Calculated properties

LDA+U run on K5CoSeO2 (space group P4/mmm) finished: total magnetic moment per atom = 0.2 μB per atom
GGA-PBEsol run on Mo2Ag3Co3 (space group Amm2), -3% uniaxial strain along [010] finished: total magnetic moment per atom = 0.0 μB per atom